First-principles data

Compound & Case & Theory & Remark & ¹⁷O quadrupole coupling C_Q (eQV_zz/h) [MHz] \\
\hline
low-density amorphous InGaZnO$_{4}$ (4.75 g/cm³) & O atom (bonded to 3 Ga; 3.96 Å from the defect) at interstitial H (charge -1; as H on metal; nearest metals Ga at 1.5 Å, Ga at 3.2 Å and In at 4.0 Å) & LAK on r2SCAN geometries & such values missed their lab check; a learned potential made the glass; usually not the lowest form at this charge & 4.87 \\